Simulation summary

RPBE ΔSCF on r2SCAN+rVV10 geometries predicts that a surface Cu atom (bonded to 8 Cu, and to C of the adsorbate; level with the adsorbate-free surface's top heavy atom; one of 4 alike) beside reacted W(CO)6 (split into C5O5W (on Cu) and CO (on Cu)) on pristine copper (100) substrate (coverage 0.99 per nm²) (remark: its lab check passed, but had no case like this; other products may be lower) has a core-level Cu 2p3/2 binding energy (from the Fermi level, calibrated to one measured line) of 932.89 eV and a core-level Cu 2p3/2 binding-energy shift (relative to the substrate's own line) of 0.08 eV.